First-principles data

When a surface Ni atom (bonded to 4 Si, and to Xe of the adsorbate; 0.1 Å above the adsorbate-free surface's top heavy atom) beside reacted XeF2 (split into Xe (on Ni) and 2 × F (on Si)) on bare Pnma-NiSi(010) (shortest cell edge along b) (coverage = 0.89/nm2) is calculated with r2SCAN ΔSCF on r2SCAN+rVV10 geometries (remark: its lab check passed, but had no case like this; the thin slab distorts; the surface is metastable, as it has a lower form; other products may be lower), the core-level Ni 2p3/2 binding-energy shift (relative to the substrate's own line) is -0.87 eV, the initial-state part of the Ni 2p3/2 shift (relative to the substrate's own line) is -0.92 eV and the final-state (screening) part of the Ni 2p3/2 shift (relative to the substrate's own line) is 0.05 eV.